{"formula": "tetragonal LiBiGe2O6", "sg": "P4/mmm", "case": "at 6 GPa", "xc": "DFT-PBE", "relative volume change [%]": -3.172}
{"formula": "trigonal In2GaAlN4", "sg": "P3m1", "case": "at 12 GPa", "xc": "DFT-PBE", "relative volume change [%]": -6.874}